With revPBE, we obtain for hexagonal moly disilicide (remark: doubtful: the gap is so narrow that the bands may be crossed or inverted) a calculated E$_{g}$ of 0.07 eV.

Calculations on zinc-blende CdS in F-43m with HSE06@PBE yield a calculated E$_{g}$ of 2.02 eV. Experimentally, CdS (F-43m) has a band gap of 2.42 eV (sphalerite, 298 K).